Within DFT-LDA, Ti28Al8C21 (space group P-3) is found to have a density of 4.58 g/cm³, an energy above competing phases of 28 meV/atom and a states at Fermi level of 0.27 per eV per atom. Within r2SCAN+U, triclinic La16Ni7VO24F16 (space group P-1) is found to have a density of 6.48 g/cm³ and an energy above competing phases of 125 meV/atom. monoclinic indium titanium oxide In2Ti5O11 (space group P21/m) was studied in r2SCAN+U+rVV10, where its density equals 3.65 g/cm³ and its energy above competing phases equals 120 meV/atom. tetragonal SrZrRu3Sn2 intermetallic (space group P4/nmm) was studied in r2SCAN+rVV10, where its density equals 8.43 g/cm³, its energy above competing phases equals 132 meV/atom, its cohesive energy equals 5.48 eV/atom and its states at Fermi level equals 0.46 per eV per atom. orthorhombic LuSbO3 (space group Pnma) was studied in r²SCAN, where its density equals 8.07 g/cm³, its energy above competing phases equals 143 meV/atom and its cohesive energy equals 5.58 eV/atom. wurtzite aluminum nitride (space group P63mc) was studied in r2SCAN+rVV10, where its density equals 3.28 g/cm³, its energy above competing phases equals -1654 meV/atom and its cohesive energy equals 5.95 eV/atom. Experiment gives it a density of 3.26 g/cm³ (wurtzite, 300 K) and a cohesive energy of 5.768 eV per atom (heats of formation). Within r2SCAN+U, Mg2CrWO6 (space group P1) is found to have a density of 6.10 g/cm³ and an energy above competing phases of 82 meV/atom. tetragonal YHfSn intermetallic (space group P4/nmm) was studied in r²SCAN, where its density equals 8.28 g/cm³, its energy above competing phases equals 17 meV/atom, its cohesive energy equals 5.21 eV/atom and its states at Fermi level equals 0.57 per eV per atom. tetragonal cadmium beryllium sulfide CdBeS2 (space group I-42d) was studied in r2SCAN+rVV10, where its density equals 4.09 g/cm³, its energy above competing phases equals 29 meV/atom and its cohesive energy equals 3.82 eV/atom. rhombohedral palladium selenide Pd3Se8 (space group R-3) was studied in r²SCAN, where its density equals 6.67 g/cm³, its energy above competing phases equals 32 meV/atom, its cohesive energy equals 3.19 eV/atom and its states at Fermi level equals 0.58 per eV per atom. orthorhombic manganese thorium nitride MnTh2N3 (space group Immm) was studied in r²SCAN, where its density equals 10.76 g/cm³, its energy above competing phases equals -15 meV/atom, its cohesive energy equals 6.48 eV/atom and its states at Fermi level equals 0.25 per eV per atom. As measured, it has a density of 10.796 g/cm³ (U2CrN3 type, X-ray density, X-ray diffraction). tetragonal lithium bismuth tin oxide Li3BiSn2O8 (space group P43212) was studied in r²SCAN, where its density equals 5.92 g/cm³, its energy above competing phases equals 12 meV/atom and its cohesive energy equals 4.35 eV/atom. Sc3CO2 (space group P63/mmc) was studied in r²SCAN, where its density equals 4.19 g/cm³, its cohesive energy equals 6.53 eV/atom and its states at Fermi level equals 0.276 per eV per atom. trigonal Sc3CSe2 (space group P-3m1) was studied in r²SCAN, where its density equals 4.78 g/cm³, its energy above competing phases equals 38 meV/atom, its cohesive energy equals 5.64 eV/atom and its states at Fermi level equals 0.33 per eV per atom. tetragonal Nd2ThO4Te (space group P4/mmm) was studied in HSE, where its density equals 7.96 g/cm³ and its energy above competing phases equals 8 meV/atom. Within r2SCAN+rVV10, GeAs2O7 (space group P21) is found to have a density of 4.31 g/cm³, an energy above competing phases of 16 meV/atom and a cohesive energy of 4.46 eV/atom. cubic NbNi6Al intermetallic (space group Pm-3m) was studied in r²SCAN, where its density equals 8.53 g/cm³, its energy above competing phases equals 10 meV/atom, its cohesive energy equals 5.10 eV/atom and its states at Fermi level equals 0.15 per eV per atom. Within r²SCAN, monoclinic CsC4Bi2Se (space group P2/m) is found to have a density of 5.77 g/cm³, an energy above competing phases of 57 meV/atom, a cohesive energy of 5.06 eV/atom and a states at Fermi level of 0.10 per eV per atom. Within r²SCAN, tetragonal palladium copper gold antimonide PdCu4AuSb (space group I4/mmm) is found to have a density of 10.98 g/cm³, an energy above competing phases of 50 meV/atom, a cohesive energy of 3.75 eV/atom and a states at Fermi level of 0.29 per eV per atom. Within r²SCAN, rhombohedral Hf2Nb2C3As2 (space group R-3m) is found to have a density of 9.36 g/cm³, an energy above competing phases of 132 meV/atom, a cohesive energy of 6.74 eV/atom and a states at Fermi level of 0.28 per eV per atom. Within r2SCAN+rVV10, rhombohedral Y7N6F2 (space group R-3m) is found to have a density of 5.75 g/cm³, a cohesive energy of 6.50 eV/atom and a states at Fermi level of 0.139 per eV per atom. K2Au2TiTe4 (space group P42/mcm) was studied in r2SCAN+rVV10, where its density equals 6.11 g/cm³, its energy above competing phases equals 3 meV/atom and its cohesive energy equals 3.47 eV/atom. Within r²SCAN, Dy3O4I (space group P4/mmm) is found to have a density of 7.89 g/cm³ and an energy above competing phases of 119 meV/atom. Within r²SCAN, tetragonal NiZn10Si9P20 (space group I-4) is found to have a density of 3.49 g/cm³, an energy above competing phases of 48 meV/atom, a cohesive energy of 3.58 eV/atom and a states at Fermi level of 0.13 per eV per atom.